## In2O3: In2O3 with 2 Sn added and 3 In removed, in charge state −1, structure fdb4d9
PBEsol results
energy from the start: -0.40 eV

## EuSi2F (R-3m, no. 166)
r2SCAN meta-GGA results
density: 4.81 g/cm³
energy above competing phases: 96 meV/atom
cohesive energy: 4.75 eV/atom
states at Fermi level: 0.12 per eV per atom